DFT results

Formula, Space group, Case, Functional, Remark, Result, observed
trigonal Hf2SSe2Te, #156, "Cl-on-S substitution, +1.2% biaxial strain in the (0001) plane (indexed on the ordered cell), 1 in 4", rSCAN, doubtful: it includes the strain energy of another functional's geometry, substitution energy 0.2 eV, -
monoclinic ordered SnS1.5Se0.5, #12, "two-dimensional (2D) nanosheet, layer count 2", PBE+D3(BJ), -, hole mass (harmonic mean over directions) 0.359 m_e, -
cubic AlSb(110) surface, #216, thickness t = 4.4 Å, SCAN, -, calculated band gap 1.6 eV, "bulk AlSb (zincblende, F-43m): band gap 1.58 eV (300 K)"
trigonal Al5GaN3As3, #156, "Te-on-As substitution (next to 4 Al), 1 in every 12 substituted", r2SCAN, -, lattice constant a 3.588 Å; lattice constant c 17.45 Å; mean distance from the doped site to its 4 nearest neighbours 2.590 Å; change in volume per atom 1.724 %, -
rhombohedral BiSbSe3, #160, -, PBE+D3(BJ), -, shear modulus (Hill average) 25.38 GPa; Young's modulus (Hill average) 63.00 GPa; elastic constant C11 90.03 GPa; elastic constant C12 24.50 GPa; elastic constant C13 25.69 GPa; elastic constant C33 48.37 GPa, -
orthorhombic AgNO2, #44, -, HSE06, -, calculated widest gap near the Fermi level 2.747 eV; calculated gap between filled and empty levels 2.747 eV, -
orthorhombic Mo2WTaS8, #25, -, PBE+D3(BJ), -, density of states within about 0.4 eV of the Fermi level 0.228 states/eV per atom, -
triclinic In4NPAs2, #1, "S-on-N substitution, 1 in every 4 substituted", r2SCAN, "doubtful: the average over energy may be far from the value at the Fermi level itself, and can even change the other way", density of states within about 0.4 eV of the Fermi level 0.079 states/eV per atom, -